DFT results

LaAgMo2O8 [I-4], -1.5% biaxial strain in the (001) plane
functional: SevenNet-l3i5 (machine-learned potential)
V/N: 14.3 Å³/atom

LaPdZnGe₂ [#119]
functional: r2SCAN+SOC
computed E_gap: 0.00 eV

cubic tetranickel nitride, under biaxial strain of -1.2% in the (001) plane
functional: PBEsol
magnetization M: 0.26 μ_B/atom

HfMo₂O₈ (hafnium molybdate) [#164], under biaxial strain of -1.2% in the (0001) plane
functional: HSE06+D3
computed E_gap: 4.86 eV